DFT results

crystal	space group	case	theory	remark	result
ordered ZrIr₂Sn₀.₅Si₀.₅	Amm2	1 + 1 superlattice	r2SCAN	-	mean interatomic distance between tin and its 9 nearest neighbouring atoms 2.776 angstrom
PtCo₃	Pmmn	-	EAM (force field)	-	K0 216 GPa
Ni4InSb	F-43m	-	MACE-MPA-0 (machine-learned potential)	-	cell volume per atom 14.5 Å³ per atom
HfTiI5Br	Cm	1 + 1 superlattice	rev-vdW-DF2	-	E_f -1.26 eV/atom
CsLaCdS3	Cmcm	-	r2SCAN	doubtful: two programs disagree under PBEsol	hole effective mass mh* harmonically averaged over directions 1.196 m0
ordered Mg₀.₅Cd₀.₅S	I4̄2d	-	PBEsol	-	cell volume per atom 23.6 Å³ per atom
La₆LuYO₂	Pmma	2 + 2 superlattice	HSE06	-	DOS within ~0.4 eV of EF 0.746 states/eV per atom
InFe₂S₂	I4/mmm	-	r2SCAN	doubtful: it includes the strain energy of another functional's geometry	E_f -0.17 eV/atom
Ag₂LuYTe₄	P3̄m1	1 + 1 superlattice	PET-OMat-S (machine-learned potential)	-	E_f -0.88 eV/atom
ordered PtPdSi₀.₅Ge₀.₅	P4/nmm	2 + 2 superlattice	LDA	doubtful: it includes the strain energy of another functional's geometry	E_f -0.51 eV/atom
Li2Au2Ni	P4/mmm	1 + 1 superlattice	LDA	doubtful: the average over energy may be far from the value at the Fermi level itself, and can even change the other way	DOS within ~0.4 eV of EF 0.553 states/eV per atom
ordered Zr₀.₅Ti₀.₅S	Pmmn	2 + 2 superlattice	OFR2	-	DOS within ~0.4 eV of EF 0.535 states/eV per atom